Computed values

HfZrVS6 (P312), sheet, 1 layer by HSE06+D3(BJ) (remark: doubtful) -> calculated band gap 0.81 eV
hexagonal C2 Ga1 S1 Ti4 (No. 187), (11-20) surface, 7.8 Å thick film by SOGGA -> work function 3.36 eV
rhombohedral Al2 Co3 Cu2 (No. 160), (11-20) surface, 3.9 Å thick film by EAM (force field) -> surface energy 1.70 J/m2
hexagonal Ge1 Mn2 (No. 194), Fe dopant on a Ge site, on 1 of 12 sublattice sites by r2SCAN+rVV10 -> density of states within about 0.4 eV of the Fermi level 0.572 states/eV per atom, spin polarisation near the Fermi level -21.82 %, net spin moment of the cell 80.91 μB, largest spin moment on one atom 3.551 μB
monoclinic ordered HgS₀.₆Se₀.₄ (No. 5), (100) surface, 14.2 Å thick film by r2SCAN -> electron affinity 5.10 eV
tetragonal Ni2 Sn1 U2 (No. 127) by PBEsol -> energy of formation -0.15 eV/atom
orthorhombic Mn1 Rh6 Sc1 (No. 47), neutral vacant Sc site, 32-site supercell, all Δμ = 0 relative to the elemental phases by PBEsol -> defect formation energy 4.62 eV
Al3 Pd1 Sr1, thin film exposing the (100) face, ≈13-Å-thick layer by HSE06 -> work function 3.85 eV
RhCo5Pt2 (I4/mmm), neutral Co vacancy (next to 6 Co, 4 Pt and 2 Rh), 32-atom cell, from the pure elements by r2SCAN (remark: doubtful: it includes the strain energy of another functional's geometry) -> defect formation energy 1.34 eV
SrAu2Ga2Sn (P-3m1) by HSE12s -> density of states within about 0.2 eV of the Fermi level 0.314 states/eV per atom
HfZr3VN5 (I4mm), (110) surface, 4.5 Å film by HSE06 (remark: not the ground state) -> calculated band gap 0.00 eV
orthorhombic Ge3 Rh5 (No. 55), (100) surface, 13.5 Å thick film by HSE06 -> work function 4.55 eV